First-principles data

Be4B6O12S (R3c) | Boltzmann equation in r²SCAN | coherence fraction κC/(κP + κC) at 300 K from r2SCAN BTE calculations: 24.43 % | max/min LTC anisotropy at 300 K (DFT-r2SCAN + BTE): 1.14 | lattice contribution to the thermal conductivity along the least conducting axis at 300 K, calculated by solving the BTE with the r²SCAN functional: 4.59 W/mK | average phonon broadening relative to mode frequency at 300 K from the BTE with the r2SCAN functional: 3.17 % | avg. lattice thermal conductivity (LTC) at 300 K with the r2SCAN meta-GGA: 4.8 W/mK